Compound & Symmetry & System & Method & Remark & Isotropic HFCC for ¹³C [MHz] & Anisotropic ¹³C HFC A$_{aniso}$ (A∥ = A$_{iso}$ + 2A_aniso) [MHz] & Integrated spin magnetization in the atom's Voronoi volume [electrons] \\
\hline
C & Fd-3m & N on C's site next to a vacancy of C, charge -1, spin 1, about C3v symmetry, nucleus: C with 4 C at 1.54 to 1.56 Å, 2.45 Å from the atom with the most spin, mean of 6 alike & DD-PBE0 on HSE06 geometries & - & 14.5 & 1.91 & 0.030 \\
4H-SiC & P6$_{3}$mc, no. 186 & C–B defect pair (C$_{i}$–B$_{C}$), 4H polytype, charge 0, spin 1/2, on the quasi-cubic site of C, about Cs symmetry, nucleus: C with 1 B at 1.39 Å and 2 Si at 1.77 Å, with the most spin & DD-PBE0 on HSE06 geometries & this charge is never the stable one & 55.5 & 42.9 & 0.439 \\